Computed values

crystal	system	method	remark	result
atomic fluorine adsorbed on the clean (111) facet of Cu	at an adsorbate coverage of 1.14 per square nanometre	r2SCAN+rVV10	-	deformation energy of the substrate 0.09 eV; adsorbate-surface interaction energy E_int at the adsorbed geometry -4.14 eV; adsorption energy contribution from nonlocal vdW correlation -0.08 eV; change in zero-point energy upon adsorption 0.04 eV; highest-frequency harmonic mode of the adsorbate 373 cm⁻¹
fcc Ir(111) after random deposition of 7.8 F atoms per nm² and a subsequent anneal	averaged over 2 configurations, surface cell area 102 Å²	DFT (r2SCAN)	not checked against measurements	k∥-conserving fraction of electron reflection 0.45; fraction of electron reflection that is interband 0.49
Sn(NMe2)4 adsorbed on Ru(0001), with a quarter layer of O in hcp hollows (2×2)	coverage 0.99 per nm², reacted: split into SnC6H18N3 (on Ru) and C2H6N (on Ru), 1 Sn-N bond opened	r2SCAN+rVV10	not checked against measurements; other products may be lower	reaction energy for chemisorption from the gas, with reaction at the surface (negative = exothermic) -3.82 eV
the stacking fault on (1 1 0) with displacement vector 1/4[1 -1 1] in C11b MoSi2	-	DFT (r2SCAN)	-	radius of the largest empty sphere, measured to the nearest nucleus 1.74 Å
the reaction AlCl3* → AlCl2* + Cl* on Al-terminated θ-CuAl2(001) precovered with 21.9 Cu per nm²	1.46 nm² cell	harmonic transition-state theory on RPBE//rev-vdW-DF2	the surface itself rearranges; the layer rearranges into a lower form than its reference; an adsorbed state may be short-lived; the layer has a lower arrangement that the search missed; the barrier may be too high, as the path starts above the reactants' lowest state; the saddle has no imaginary mode on a rigid slab; counts from the reactant's rearranged layer; the top may be too high, as its layer is in a higher form than the reactant's; the layer is metastable; the saddle is mainly another motion than the bond's breaking; may be too fast, as any rise to the separated fragments isn't counted	log10(kf/s⁻¹) at 200 °C -3.2; log10(kf/s⁻¹) at 300 °C -0.5; log10(kf/s⁻¹) at 400 °C 1.5
bilayer HfS2 (antiparallel, AbC AcB stacking)	vertical pressure Pz = 2 GPa, site labels in bottom-up order, uppercase anions	optB86b-vdW	not checked against measurements	valence band edge Ev relative to the vacuum above the top surface -6.418 eV; vacuum-aligned CBM (top-side vacuum reference) -5.302 eV
the gas-phase reaction GeBr3 → GeBr2 + Br	-	CCSD(T)//PBE0-D3(BJ)	-	enthalpy of bond dissociation at 298 K 132.0 kJ/mol
beta-Si3N4	interstitial N, charge +2, spin 1/2, about Cs symmetry, nucleus: N with 3 Si at 1.67 to 1.74 Å, 2.57 Å from the atom with the most spin	hybrid DFT (HSE06)	-	l = 1 component of the spin population in the atom's PAW sphere 0.054 electrons